DFT results

Calculations on the initial uptake of bis(acetylacetonato)dicarbonylruthenium after the inhibitor (dimethylamino)trimethylsilane (100 Pa; a layer with a one-molecule gap in each cell wherever it stays) on clean Ru(0001) compared with amorphous SiO<sub>2</sub> with an OH density of 4.1 nm⁻² (precursor pressure of 10 Pa) with transition-state theory on r²SCAN+rVV10 (no better than guessing on published processes) (remark: this method missed its lab check on sticking probabilities; first steps on ideal surfaces, not a film's selectivity; one patch of a glass that a learned potential made; the slab has a lower form; this approach missed its lab check on selectivity; uptake on Ru(0001) may be too high; uptake on SiO2 is rough) yield a log10 of the uptake rate on Ru(0001) over that on SiO2 (150 °C) of 17.7 and a log10 of the uptake rate on Ru(0001) over that on SiO2 (250 °C) of 15.8.